compound & space group & system & functional & remark & result \\
\hline
Ta-Mo compound TaMo15 & Pm-3m & ε_biax = +0.5% in the (001) plane & GGA-PBEsol & - & V/N 16 A^3/atom \\
KIn3I4 (potassium indium iodide) & Cmmm & - & r2SCAN-L & doubtful & harmonic average of the effective mass of holes over crystal directions 0.302 m_e \\
Ti-Mo compound Ti7Mo & P4/mmm & - & r2SCAN+SOC & - & V/N 17 A^3/atom \\
Co-Au-Cu-In compound CoAu2CuIn2 & P3m1 & - & r²SCAN & doubtful: it includes the strain energy of another functional's geometry & formation energy 0.1 eV atom⁻¹ \\